First-principles data

- a-HfO2 (6.7 OH/nm²), reaction O-[C6H11]* + MoCl5 → O-MoCl4* + [C6H11]Cl at a full inhibitor layer of 3-hexyne (bound by hexyne + H* → C6H11*; 2.5 per nm²), slab cell with a surface area of 1.19 nm²: r2SCAN+rVV10 (remark: an unconfirmed saddle; one patch of a glass that a learned potential made) Bader charge of the reacting O atom at the transition state -1.06 e, Bader charge of the reacting C atom at the transition state -0.36 e, Bader charge of the reacting Mo atom at the transition state 2.26 e, Bader charge of the reacting Cl atom at the transition state -0.53 e
- amorphous oxide with a metal composition of In:Ga:Zn = 1:1:4, O atom (neighbours Zn at 1.91 Å (which has 4 O), Zn at 1.99 Å (4 O), Zn at 2.06 Å (4 O), In at 2.17 Å (6 O)), defect-free, melt-quenched sample 2, broadened by 1 eV, energy scale aligned to the experimental peak of ZnO: r2SCAN with a full core hole (remark: such values missed their lab check; a learned potential made the glass) onset of the O K-edge absorption (where the cross-section reaches 0.25 Mb) 532.32 eV, centroid of the O K-edge absorption (over 528 to 548 eV) 538.52 eV, peak energy of the O K-edge absorption (1st of 3 peaks) 534.6 eV, peak energy of the O K-edge absorption (2nd of 3 peaks) 536.9 eV, peak energy of the O K-edge absorption (3rd of 3 peaks) 543.0 eV
- Mo [No. 229], under uniaxial tension along [111], all other stress components relaxed: DFT-PBEsol (remark: past the first instability in r2SCAN) true tensile stress (at 22.5% tensile strain) 32.0 GPa, true tensile stress (at 25% tensile strain) 31.4 GPa, true tensile stress (at 27.5% tensile strain) 30.7 GPa
- InGaZnO4 in the amorphous phase, Zn atom (neighbours O at 1.90, 1.91 and 1.98 Å; H at 1.70 Å; nearest metal Ga at 2.94 Å; 1.7 Å from the defect) at an O vacancy holding one H (charge -1; as H on metal; the missing O was bonded to 1 In, 1 Ga and 1 Zn; nearest metals Zn at 2.0 Å, In at 2.1 Å, Ga at 2.2 Å, Ga at 2.6 Å and Ga at 2.9 Å): LAK ΔSCF on r2SCAN geometries (remark: not checked against measurements; a learned potential made the glass; it may ionize in a larger cell; metals trap two of the electrons, and in HSE06 such forms are almost never as stable as charge +1; without the cell's charged background, about 0.2 eV higher per unit of positive charge) core-level Zn 2p binding-energy shift (relative to its element's mean in the defect-free film) -0.17 eV
- diamond (C), substitutional In, most stable geometry for each charge state: hybrid DFT (HSE06) (remark: it may have changed its form) transition level above the valence band top at +1% strain under uniaxial stress along [110] in the most favourable orientation (+1/0) 0.679 eV
- same-plane nearest-neighbor selenium vacancy pair in an isolated 2H-MoSe2 monolayer: dielectric-dependent range-separated hybrid r2SCAN (remark: the defect holds the carrier little better than the perfect sheet does; such values missed their lab check) transition level above valence band (-1/-2) 2.48 eV, transition level below conduction band (-1/-2) -0.04 eV, transition level relative to the vacuum level (-1/-2) -3.51 eV
- bare Rh(111) slab, surface Rh atom (bonded to 9 Rh, and to Si of the adsorbate; 0.1 Å above the adsorbate-free surface's top heavy atom; one of 3 alike) beside reacted SiI4 (split into ISi (on Rh) and 3 × I (on Rh)), surface concentration Γ = 1.01 nm⁻²: RPBE ΔSCF on r2SCAN+rVV10 geometries (remark: its lab check passed, but had no case like this; other products may be lower) core-level Rh 3d5/2 binding energy (from the Fermi level, calibrated to one measured line) 306.89 eV, core-level Rh 3d5/2 binding-energy shift (relative to the substrate's own line) -0.33 eV
- hydroxylated monoclinic ZrO2(-111) facet bearing 4.5 bridging OH groups per square nanometer, reaction [C6H5N]H* + HfCl4 → [C6H5N]HfCl3* + HCl at a full inhibitor layer of aniline (bound by aniline + OH* → C6H6N* + H2O; 2.3 per nm²), less one molecule per cell,, slab cell with a surface area of 1.33 nm²: ωB97M-V//r2SCAN+rVV10 (remark: not checked against measurements; a higher saddle may lie on the way; from a constrained structure, not a true saddle) transition-state energy (relative to the separated reactants) -1.45 eV, activation barrier (from the adsorbed state) 1.74 eV
- amorphous SiO2 with 4.1 Si-CH3 per nm², tricarbonyl(trimethylenemethane)ruthenium adsorbed, 1.45 nm² cell: r2SCAN+rVV10 (remark: one patch of a glass that a learned potential made; the slab may have a lower form) change in the cell's dipole moment on adsorption (positive if its positive end points outward) -0.02 e Å, zero-point correction to the adsorption energy 0.01 eV, harmonic entropy of adsorption (250 °C, 1 bar) -170 J/(mol K)
- pyridine adsorbed on Si(111), with one Cl on each top Si atom, molecularly adsorbed at 0.87 per nm²: r2SCAN+rVV10 shortest nonbonded distance from adsorbate C to surface Cl 3.36 Å
- the reaction AlH3(N(CH3)3)* → AlH3* + N(CH3)3* on Al-terminated RuAl(100) precovered with 1.9 tmm per nm², 1.07 nm² cell, tmm: trimethylenemethane: harmonic transition-state theory on optB88-vdW//rev-vdW-DF2 (remark: the same calculation in rev-vdW-DF2 missed its lab check on clean surfaces' barriers; no saddle was found on the path; may be too fast, as any rise to the separated fragments isn't counted) log10 of the forward rate constant in s⁻¹ (200 °C) 5.6, log10 of the forward rate constant in s⁻¹ (300 °C) 7.3, log10 of the forward rate constant in s⁻¹ (400 °C) 8.5, log10 of the reaction probability per collision from the gas (300 °C, if the layer doesn't block it) 0.0
- bare TiN(100) vs. amorphous SiO2 (4.1 OH nm⁻²), initial uptake of methoxo(methyl)bis(methylcyclopentadienyl)hafnium with no inhibitor, P_prec = 10 Pa: transition-state theory on optB88-vdW//r2SCAN+rVV10 (no better than guessing on published processes) (remark: r2SCAN+rVV10 missed its lab check on sticking probabilities; first steps on ideal surfaces, not a film's selectivity; one patch of a glass that a learned potential made; the limits are for a further step that takes 1 s or no time; the reference surface relaxed to a lower form; the slab has a lower form; this approach missed its lab check on selectivity; uptake on TiN(100) may be too high) lower limit of log10 of the uptake rate on TiN(100) over that on SiO2 (150 °C) -3.4, lower limit of log10 of the uptake rate on TiN(100) over that on SiO2 (250 °C) -6.8, lower limit of log10 of the uptake rate on TiN(100) over that on SiO2 (350 °C) -9.0, upper limit of log10 of the uptake rate on TiN(100) over that on SiO2 (150 °C) -0.8, upper limit of log10 of the uptake rate on TiN(100) over that on SiO2 (250 °C) -2.1, upper limit of log10 of the uptake rate on TiN(100) over that on SiO2 (350 °C) -3.0
- β-Si3N4(0001) (6.0 NH2/nm², 6.0 NH/nm²): r2SCAN ΔSCF on r2SCAN+rVV10 geometries (remark: its lab check passed, but had no case like this) core-level Si 2p3/2 binding energy (interior line, about 4 Å deep, from the vacuum level, calibrated to one measured line) 104.67 eV, core-level N 1s binding energy (interior line, about 4 Å deep, from the vacuum level, calibrated to one measured line) 400.42 eV
- the aqueous oxidation of the Si-Ge bond of Si(GeH3)2F-GeH3 (a cluster model of SiGe) by HO2⁻, 3 further explicit waters, etchant at 1 mol/L, multistep oxidation: ωB97M-V/SMD//B3LYP-D4 (remark: this method missed its lab check; no saddle was found, so a constrained structure stands in for it) electronic energy of the first transition state relative to the separated reactants (Si-O forms) -28.3 kJ/mol
- Te-doped InP (F-43m, 6.1×10²⁰ cm⁻³, 3.12% of P sites substituted), non-SOC calculation, ordered array of charge-neutral dopants, undoped r2SCAN+rVV10 cell parameters: TASK on r2SCAN geometries (remark: the same calculation in HSE06 missed its lab check; the sampled k-points may miss some valleys) Fermi level above the valence band edge 2.543 eV, rise of the absorption edge 0.805 eV, optical effective mass of the electrons 0.283 m_e, unscreened plasma energy 1.73 eV
- a Si dangling bond (backed by three O) near the interface of nitrided SiO2 on Si(001), 5.8 Å into the amorphous SiO2 from interface 1, total charge 0, reaction: Si-H → bare Si + H on a nearby anion: r2SCAN + harmonic transition-state theory (remark: one path at one site in one model; only H's modes are counted; no tunnelling; the same calculation in HSE06 missed its lab check) kinetic isotope effect on the forward rate, hydrogen over deuterium (at 125 °C) 2.3, kinetic isotope effect on the forward rate, hydrogen over deuterium (at 400 °C) 1.8, kinetic isotope effect on the reverse rate, hydrogen over deuterium (at 125 °C) 4.1, kinetic isotope effect on the reverse rate, hydrogen over deuterium (at 400 °C) 2.5
- Mn substituting for Co at the coincidence interface of Si-terminated CoSi2(111) with β-Si3N4(0001), solute coverage 1 atom per 0.49 nm², 4:1 coincidence cell, 0° rotation, Si3N4 strained -1.2% and -1.2%: DFT-PBEsol (remark: not checked against measurements; an idealized interface, with no sites tried inside the Si3N4) segregation energy from a substitutional site in bulk CoSi2 (negative if bound) (most stable site) -0.51 eV
- pristine TiN (100) facet, C atom (in C8H10O2Ru; bonded to O and Ru; C-O 1.20 Å, C-Ru 1.84 Å) of the adsorbed product of the step Ru(dmbd)(CO)3 → Ru(dmbd)(CO)2* + CO* (dmbd = 2,3-dimethylbutadiene), surface concentration Γ = 0.86 nm⁻²: r2SCAN+rVV10 (remark: the product may have lower forms) height above the adsorbate-free surface's top heavy atom 2.6 Å
- reaction SiH2N(CH3)2* → N(CH3)2* + SiH2* on Si/Ti-terminated C54-TiSi2(131) (axes a < b < c): RPBE//rev-vdW-DF2 (remark: not checked against measurements) reaction energy (each species adsorbed separately) -0.10 eV
- bare Cu(111), reaction Hf(MeCp)2Me(OMe) → Hf(MeCp)2(OMe)* + Me* (Hf(MeCp)2Me(OMe) = methoxo(methyl)bis(methylcyclopentadienyl)hafnium) at a full inhibitor layer of butanethiol (bound by BuSH → C4H9S* + ½ H2; 6.1 per nm²), 1.48 nm² cell: optB88-vdW//r2SCAN+rVV10 (remark: not checked against measurements; a product has no bond to the surface, and might desorb; a surface atom is drawn up, over an unknown barrier) reaction energy (from the separated reactants to the adsorbed products) 1.64 eV
- Ge(100)-(2×1) surface with every surface dimer terminated by one Cl per atom, etch step (*Ge)2GeCl2 + Cl(g) → (*Ge)GeCl3 + *Ge• (Cl• breaking the Ge-Ge back bond; once the site has reacted with 1 Cl2), A = 1.28 nm² per surface cell: transition-state theory on HSE06-D3(BJ)//r2SCAN+rVV10 (remark: this method missed its lab check on barriers; includes the strain of a crowded layer; semilocal DFT tends to lower or remove radicals' barriers; the path was followed in a higher electronic state; without the halogen atom's spin-orbit coupling) log10 of the rate of crossing the barrier in s⁻¹ (from the gas at 1 Torr, per free site, 25 °C) 4.7, log10 of the rate of crossing the barrier in s⁻¹ (from the gas at 1 Torr, per free site, 250 °C) 4.2, log10 of the rate of crossing the barrier in s⁻¹ (from the gas at 1 Torr, per free site, 600 °C) 4.0
- substitutional Co on the Mo site in freestanding 2H-MoS2 monolayer: r2SCAN+rVV10 (remark: such values missed their lab check) transition level above valence band (0/-1) 1.26 eV, transition level below conduction band (0/-1) 0.50 eV, transition level relative to the vacuum level (0/-1) -4.90 eV, transition level above valence band (-1/-2) 2.12 eV, transition level below conduction band (-1/-2) -0.35 eV, transition level relative to the vacuum level (-1/-2) -4.04 eV
- amorphous oxide with a metal composition of In:Ga:Zn = 3:1:2, O atom (bonded to 2 In and 2 Zn at 1.94 to 2.16 Å), non-defective cell, melt-quench realization 5: HSE06 on r2SCAN geometries (remark: such values missed their lab check; a learned potential made the glass) quadrupole coupling C_Q of ¹⁷O -1.90 MHz
- hydroxylated rutile SnO2(110), with 4.7 terminal OH and 4.7 bridging OH per nm², after replacing 4.7 OH per nm² by F, reaction OH(surface) + HF(g) → F(surface) + H2O(g), 1.29 nm² cell: r2SCAN+rVV10 (remark: not checked against measurements; sensitive to the slab's thickness) mean reaction energy (from zero up to this coverage) -0.23 eV, mean reaction energy (from 2.3 per nm² up to this coverage) -0.23 eV
- a-In-Zn-O (cation ratio In:Zn = 1:3), Zn atom (bonded to 3 O and 1 H; to 4 O without the defect; 1.72 Å from the defect) at an O vacancy holding one H (charge +1; as H on metal; the missing O was bonded to 1 In and 3 Zn; nearest metals Zn at 2.0 Å, Zn at 2.0 Å, In at 2.4 Å, Zn at 2.4 Å and Zn at 3.2 Å): DFT (r2SCAN) (remark: such values missed their lab check; a learned potential made the glass) quadrupole coupling C_Q of ⁶⁷Zn 16.2 MHz, field-gradient asymmetry η 0.26
- Si dangling bond with mixed back-bonding (two C, one N) near nitrided-SiO2-covered 4H-SiC(11-20), 0.6 Å into the 4H-SiC from interface 1, total charge 0, reaction: Si-H + HF → Si-F + H2: HSE06 + transition-state theory with a kT/h prefactor (remark: one path at one site in one model; an end point may not be fully relaxed; the products have a lower arrangement; not checked against measurements) log10 of the zero-point-corrected reverse rate per second (at 125 °C) -9.5, log10 of the zero-point-corrected reverse rate per second (at 400 °C) -0.1
- CH2NH* → CH2* + NH* on Al/Co-terminated CoAl(110): RPBE//rev-vdW-DF2 activation barrier from the adsorbed reactant 1.16 eV, energy of the transition state relative to the gas-phase reactant 0.05 eV
- organosilicate glass (SiCOH) with two methyl groups to three Si (modelled as Si27C18O45H54), reaction Si-O + HF → Si-F + H-O of one molecule with one Si-O bond, at one 1.63 Å bond picked as typical, with the attacked Si bonded to 3 O and 1 C, and the leaving O to 2 Si at an angle of 145° to the bond: r2SCAN on r2SCAN+rVV10 geometries (remark: not checked against measurements; the glass is a bond-switching model) energy of the molecule beside the bond before it reacts (relative to the free gas and the empty glass) -0.29 eV
- the gas-phase dissociation LaF⁻ → La + F⁻: ωB97M-V//ωB97X-D3(BJ) (remark: not checked against measurements; includes a large, rough spin-orbit shift; an atom's spin-orbit lowering may be too small) dissociation energy at 0 K 3.96 eV
- adsorbate-free Cu2O(111), ordered monolayer of the thiol C7H8S (R-SH → RS* + H*, R = benzyl, H* on a surface anion), packing density 4.84 molecules/nm², 3 per supercell: optB88-vdW on rev-vdW-DF2 geometries (remark: not checked against measurements; a non-stoichiometric surface may be more stable; the molecules pull a cation off the surface, and may etch it) reaction energy per molecule (from the uncoated surface and the gas, negative if favourable) -2.20 eV
- amorphous oxide with a metal composition of In:Ga:Zn = 1:3:6, O atom (neighbours Ga at 1.85 Å (which has 4 O), Zn at 1.90 Å (4 O), Ga at 1.90 Å (4 O)), defect-free, melt-quenched sample 4, broadened by 1 eV, energy scale aligned to the experimental peak of ZnO: r2SCAN with a full core hole (remark: such values missed their lab check; a learned potential made the glass) onset of the O K-edge absorption (where the cross-section reaches 0.25 Mb) 532.64 eV, centroid of the O K-edge absorption (over 528 to 548 eV) 538.78 eV, peak energy of the O K-edge absorption (1st of 2 peaks) 534.1 eV, peak energy of the O K-edge absorption (2nd of 2 peaks) 536.3 eV
- surface reaction SiHCH3(a) → SiCH3(a) + H(a) on the Si termination of TiSi(210) (unit cell axes b < c < a): harmonic transition-state theory on r2SCAN+rVV10//rev-vdW-DF2 (remark: the same calculation in rev-vdW-DF2 missed its lab check on barriers) log10 of the forward rate constant in s⁻¹ (200 °C) 7.4, log10 of the forward rate constant in s⁻¹ (300 °C) 8.5, log10 of the forward rate constant in s⁻¹ (400 °C) 9.3, log10 of the backward rate constant in s⁻¹ (300 °C, per site at unit coverages) 12.4